{"formula": "gas-phase reaction AlMe2(hfac) → AlMe2 + hfac", "case": "hfac: hexafluoroacetylacetonato", "xc": "ωB97M-V//PBE0-D3(BJ)", "remark": "not checked against measurements", "bond dissociation enthalpy (BDE) at 298 K [kJ/mol]": 589.5, "reaction free energy at 298 K and 1 bar [kJ/mol]": 525, "reaction free energy at 500 K and 1 bar [kJ/mol]": 480, "reaction free energy at 700 K and 1 bar [kJ/mol]": 436}
{"formula": "the gas-phase reaction Hf(NHtBu)(NMe2)3 → Hf(NMe2)3 + NHtBu", "xc": "CCSD(T)//PBE0-D3(BJ)", "remark": "not checked against measurements", "bond dissociation enthalpy (BDE) at 298 K [kJ/mol]": 427.9}
{"formula": "gas-phase reaction P(NEtMe)3 → P(NEtMe)2 + NEtMe", "xc": "CCSD(T)//PBE0-D3(BJ)", "remark": "not checked against measurements", "bond dissociation enthalpy (BDE) at 298 K [kJ/mol]": 290.7}
{"formula": "gas-phase reaction TiBr → Ti + Br", "xc": "ωB97M-V//PBE0-D3(BJ)", "remark": "a ground state's spin is unsure", "bond dissociation enthalpy (BDE) at 298 K [kJ/mol]": 351.5, "reaction free energy at 298 K and 1 bar [kJ/mol]": 324, "reaction free energy at 500 K and 1 bar [kJ/mol]": 305, "reaction free energy at 700 K and 1 bar [kJ/mol]": 286}
{"formula": "the gas-phase reaction AuMe(vtms) → AuMe + SiMe3(vinyl)", "case": "vtms: vinyltrimethylsilane", "xc": "CCSD(T)//PBE0-D3(BJ)", "bond dissociation enthalpy (BDE) at 298 K [kJ/mol]": 121.2}
{"formula": "gas-phase reaction HfHCl3 → HfHCl2 + Cl", "xc": "CCSD(T)//PBE0-D3(BJ)", "remark": "not checked against measurements", "bond dissociation enthalpy (BDE) at 298 K [kJ/mol]": 522.3}
{"formula": "gas-phase reaction Cu(acac)(thf) → Cu(acac) + THF", "case": "acac: acetylacetonato, thf: tetrahydrofuran", "xc": "ωB97M-V//PBE0-D3(BJ)", "remark": "this method missed its lab check", "bond dissociation enthalpy (BDE) at 298 K [kJ/mol]": 81.3, "reaction free energy at 298 K and 1 bar [kJ/mol]": 36, "reaction free energy at 500 K and 1 bar [kJ/mol]": 2, "reaction free energy at 700 K and 1 bar [kJ/mol]": -31}
{"formula": "gas-phase reaction ZnMe(tBu) → ZnMe + tBu", "xc": "CCSD(T)//PBE0-D3(BJ)", "remark": "the same calculation in ωB97M-V missed its lab check", "bond dissociation enthalpy (BDE) at 298 K [kJ/mol]": 271.4}
{"formula": "gas-phase reaction YCp2Ph → YCp2 + Ph", "xc": "ωB97M(2)//PBE0-D3(BJ)", "remark": "not checked against measurements", "bond dissociation enthalpy (BDE) at 298 K [kJ/mol]": 346.1}
{"formula": "gas-phase reaction ZnMe2(NHMe2) → ZnMe2 + HNMe2", "xc": "PBE0-D3(BJ)", "remark": "not checked against measurements", "bond dissociation enthalpy (BDE) at 298 K [kJ/mol]": 36.7, "entropy of reaction at 298 K and 1 bar [J/(mol K)]": 134}
{"formula": "gas-phase reaction MoO(OiPr)4 → MoO(OiPr)3 + OiPr", "xc": "ωB97M-V//PBE0-D3(BJ)", "remark": "not checked against measurements", "bond dissociation enthalpy (BDE) at 298 K [kJ/mol]": 262.3, "reaction free energy at 298 K and 1 bar [kJ/mol]": 197, "reaction free energy at 500 K and 1 bar [kJ/mol]": 151, "reaction free energy at 700 K and 1 bar [kJ/mol]": 105}
{"formula": "gas-phase reaction Fe(PF3)3 → Fe(PF3)2 + PF3", "xc": "ωB97M-V//PBE0-D3(BJ)", "remark": "this method missed its lab check", "bond dissociation enthalpy (BDE) at 298 K [kJ/mol]": 143.9, "reaction free energy at 298 K and 1 bar [kJ/mol]": 89, "reaction free energy at 500 K and 1 bar [kJ/mol]": 50, "reaction free energy at 700 K and 1 bar [kJ/mol]": 11}
{"formula": "gas-phase reaction TiCp(NEtMe)3 → TiCp(NEtMe)2 + NEtMe", "xc": "r2SCAN-D4//PBE0-D3(BJ)", "remark": "not checked against measurements", "bond dissociation enthalpy (BDE) at 298 K [kJ/mol]": 273.0}
{"formula": "the gas-phase reaction SiCl2(NH2)2 → SiCl2(NH2) + NH2", "xc": "PBE0-D3(BJ)", "remark": "not checked against measurements", "bond dissociation enthalpy (BDE) at 298 K [kJ/mol]": 447.6, "entropy of reaction at 298 K and 1 bar [J/(mol K)]": 174}
{"formula": "gas-phase reaction NiCl → Ni + Cl", "xc": "ωB97M(2)//PBE0-D3(BJ)", "remark": "a ground state's spin is unsure", "bond dissociation enthalpy (BDE) at 298 K [kJ/mol]": 399.7}